| compound | symmetry | system | functional | remark | result |
|---|---|---|---|---|---|
| Ta-doped 2H-MoTe2 (P63/mmc) with 3.12% of Mo sites substituted (4.1×10²⁰ cm⁻³) | - | layered crystal in bulk form, neutral dopant superlattice, r2SCAN+rVV10 cell parameters of the undoped host, SOC excluded | r2SCAN on r2SCAN+rVV10 geometries | the same calculation in HSE06 missed its lab check; the sampled k-points may miss some valleys | hole optical effective mass (undoped host, same hole concentration, jellium background) 1.33 m₀; unscreened Drude plasma frequency of the pure host with equivalent jellium-compensated hole doping 0.647 eV |
| amorphous InGaZnO4 film surface with an areal OH density of 6.9/nm² | - | reaction MoO2Cl2 → MoO2Cl* + Cl* at a full inhibitor layer of aniline (bound by aniline + OH* → C6H6N* + H2O; 4.3 per nm²), 1.16 nm² periodic slab, gas held at 10 Pa | transition-state theory on HSE06-D3(BJ)//r2SCAN+rVV10 | not checked against measurements; an unconfirmed saddle; one patch of a glass that a learned potential made; the product can fall back, so it assumes a further step that takes 1 s; the slab has a lower form; with estimated vibrations | log10(r_net / s⁻¹) per site at 250 °C, competing reactions neglected -6.5; log10(r_net / s⁻¹) per site at 400 °C, competing reactions neglected -8.0; log10(r_net / s⁻¹) per site at 550 °C, competing reactions neglected -8.9 |
| amorphous Al2O3 film surface with an areal OH density of 7.2/nm² | - | reaction SiHCl3 → SiHCl2* + Cl*, 1.11 nm² periodic slab, gas held at 10 Pa | transition-state theory on ωB97M-V//r2SCAN+rVV10 | r2SCAN+rVV10 missed its lab check on sticking probabilities; a product has no bond to the surface, and might desorb; includes a surface proton's move; one patch of a glass that a learned potential made; other bonds change too; the product can fall back, so it assumes a further step that takes 1 s; the slab has a lower form; with estimated vibrations | log10(r_net / s⁻¹) per site at 150 °C, competing reactions neglected 0.2; log10(r_net / s⁻¹) per site at 250 °C, competing reactions neglected -2.5; log10(r_net / s⁻¹) per site at 350 °C, competing reactions neglected -4.3; log10(r_net / s⁻¹) per site at 450 °C, competing reactions neglected -5.6 |
| low-cristobalite SiO2(101) (single-silanol coverage: 4.9 nm⁻²) | - | band of the O-H stretch of weakly hydrogen-bonded OH bonded to Ga and Si (one mode per cell) at the reacting site after the step O-H* + GaMe3 → O-GaMe2* + CH4, lateral cell size 1.6 nm² | rev-vdW-DF2 | not checked against measurements; the product may have lower forms | I_IR per cell (E ⊥ surface) 0.1 km/mol |
| Sc/W co-substituted Pca2₁ Hf0.5Zr0.5O2 (Sc on 6.25% of cation sites, W on 3.12% of cation sites) | - | mechanically free, single Zr15Hf14Sc2WO64 SQS, monodomain, long axis as 1, polarization as 3, sign of P taken from the fluorite reference | r2SCAN+rVV10 | not checked against measurements | d33 piezoelectric coefficient -2.4 pm/V; d31 piezoelectric coefficient -3.7 pm/V; d32 piezoelectric coefficient -2.3 pm/V; d15 piezoelectric coefficient -3.3 pm/V; d24 piezoelectric coefficient 7.3 pm/V; effective d33,f of a film clamped by its substrate, along c -4.15 pm/V |
| diamond cubic silicon | No. 227 | substitutional Cl atom (Cl_{Si}), in the q = +1 charge state | r2SCAN meta-GGA | rough, as its electronic state depends on the k-points; rough, as an atom is too loosely held to be harmonic; its structure depends on the supercell's size | spring constant for stretching between chlorine and the closest silicon atom 2.9 eV/Å²; k_stretch(Cl–Si) for the 2nd–4th closest Si atoms to Cl -0.3 eV/Å² |
| InP (F-43m) with Mg replacing 1.56% of the In atoms (3.1×10²⁰ cm⁻³) | - | neutral dopants in a periodic supercell, lattice constants fixed at the undoped r2SCAN+rVV10 values, without SOC | TASK on r2SCAN geometries | the same calculation in HSE06 missed its lab check | theoretical bandgap shift of the undoped host with the same number of holes and a uniform compensating background 0.007 eV; optical bandgap increase of the undoped host with as many holes in a homogeneous neutralizing background 0.220 eV; hole optical effective mass (undoped host, same hole concentration, jellium background) 0.488 m₀; unscreened Drude plasma frequency of the pure host with equivalent jellium-compensated hole doping 0.931 eV |
| [Fe(NO3)(H2O)5]²⁺ + NO3⁻ = [Fe(NO3)2(H2O)4]⁺ + H2O (aqueous) | - | ligand, in any protonation state: nitrate | r2SCAN-D4/SMD//B3LYP-D4 with 12 explicit outer waters | the same calculation in ωB97M-V/SMD missed its lab check; the method's mean absolute error on like measurements is 1.9 log units | log₁₀ K_bind (25 °C) -3.1 |